1. monoclinic ZnBa35O36 (Cm): r2SCAN0 volume 20.2 Å^3/atom
2. orthorhombic AgB3O5 (P21212): HSE06 volume 10.1 Å^3/atom